one Li adatom on unsupported graphene with a tri-vacancy / r²SCAN+rVV10 (remark: not checked against measurements; leaving the opening costs more) / barrier to pass through the sheet from where it lands: 0.30 eV